Computed values

- hexagonal Na3P(10-10) [P6_3/mmc], 12.8 Å film: DFT-r2SCAN mean distance to the nearest neighbour 2.747 Å, distance between the film's outermost nuclei 11.77 Å, shortest distance between two atoms 2.603 Å
- ZrSc2N3, (001)-oriented film, about 10 Å thick ({110} on the underlying cubic axes), with In for the outermost Sc: DFT-PBEsol work function 4.53 eV
- hexagonal AlPtTi [P6_3/mmc], neutral Pt vacancy, 36-atom cell: DFT-r2SCAN mean outward shift of the defect site's first shell of neighbours -0.014 Å, largest shift of a host atom 0.308 Å
- orthorhombic Ga2NiLu [Cmcm]: optB88-vdW (remark: doubtful: it includes the strain energy of another functional's geometry) energy of formation -0.63 eV per atom
- trigonal Zn2HgBe3Te6 [P3m1], neutral Te vacancy (next to 3 Be and 1 Hg), 36-atom cell, from the pure elements: DFT-r2SCAN (remark: doubtful: a label or description may not fit the structure that was computed) defect formation energy 2.21 eV
- GaSF, Sn substituting for Ga in a sheet, 1 in 12: DFT-r2SCAN (remark: doubtful) electron affinity 5.83 eV
- tetragonal Ga2SiS [I-42d]: vdW-DF2 hole mass (harmonic mean over directions) 0.147 m_e, shear modulus (Hill average) 30.29 GPa, Young's modulus (Hill average) 75.01 GPa, elastic constant C11 75.20 GPa, elastic constant C12 35.79 GPa, elastic constant C13 31.78 GPa
- hexagonal Ni3Ge [P6_3/mmc], neutral Ni antisite on the Ge site, 24-atom cell, Ni-rich: DFT-r2SCAN defect formation energy 0.55 eV
- ZrSnS4 [Imma]: DFT (LDA) calculated band gap 0.19 eV
- tetragonal CrCu2Se4 [P-42m], two-dimensional structure, 1 layer: r2SCAN+rVV10 mean distance to the nearest neighbour 2.290 Å, height between the outermost atoms 2.782 Å, lattice constant a 5.383 Å
- orthorhombic ordered Cs1.5Rb0.5TlCl5 [Pmm2]: TASK (remark: doubtful) hole mass (harmonic mean over directions) 2.651 m_e
- hexagonal ThRaN2 [P6_3/mmc]: DFT-HSE06 calculated widest gap near the Fermi level 1.216 eV, calculated gap between filled and empty levels 1.216 eV
- hexagonal RuSc6Ge2(10-10) [P-62m], 6.2 Å film: N12 calculated band gap 0.00 eV
- tetragonal Zn4Cu3Ti [P4/mmm], substitutional Pd on the Cu site (site 3 of 3), 1 in 12: DFT-r2SCAN substitution energy -0.59 eV
- monoclinic Sn2TiZr2Se10 [C2/m]: r2SCAN+D3(BJ) calculated smallest direct gap 0.587 eV
- Ti2NbSn [Cmcm], (001) surface, 9.4 Å film: DFT (LDA) density of states within about 0.2 eV of the Fermi level 1.145 states/eV per atom
- monoclinic NbBiBa2O6(010) [C2/m], 6.0 Å film: r2SCAN+rVV10 surface energy 0.63 J/m²
- orthorhombic TaAsTe(001) [Immm], 19.3 Å film: DFT-r2SCAN calculated band gap 0.00 eV
- Mo5Se8Te2, neutral Te vacancy (site 2 of 2) in a sheet, 30-atom cell: HSE06@PBE (remark: doubtful) ionization potential 5.22 eV
- Mg3Zn4S5Se2 [R3m], Sb substituting for Se (next to 4 Mg), 1 in 6: DFT-PBEsol (remark: doubtful: the moment doesn't fit the electron count, so bands are partly filled on this k-mesh) net spin moment of the cell 0.750 μB, largest spin moment on one atom 0.244 μB
- monoclinic GaZn2Rh(010) [P2_1/m], 6.2 Å film: DFT-r2SCAN mean distance to the nearest neighbour 2.568 Å, distance between the film's outermost nuclei 4.854 Å, shortest distance between two atoms 2.497 Å
- hexagonal W3V2N5 [P-6m2], neutral vanadium antisite on the W site (site 2 of 2), 40-atom cell, from the pure elements: DFT (LDA) (remark: doubtful: it includes the strain energy of another functional's geometry) defect formation energy -2.34 eV
- monoclinic ordered Ge0.75Si0.25 [C2], neutral Si antisite on the Ge site (site 5 of 5), 24-atom cell, Ge-rich: DFT-PBEsol defect formation energy -0.41 eV
- monoclinic NiPtPdCo6 [Cm]: DFT-r2SCAN density of states within about 0.4 eV of the Fermi level 0.848 states/eV per atom, spin polarisation near the Fermi level -71.68 %, largest spin moment on one atom 1.961 μB